[DFT (PBE)] TiO₂ (titanium dioxide) (P4₂/nmc, tetragonal), P = 6 GPa: enthalpy relative to the fluorite structure = -141.9 meV/atom